Calculated properties

With r²SCAN, we obtain for LaNiP (P63/mmc) a density of 6.60 g/cm³, a signed distance to the hull of all other phases (positive above) of 11 meV/atom, an energy of cohesion of 5.25 eV/atom and a total density of states (TDOS) at E_F of 0.51 per eV per atom.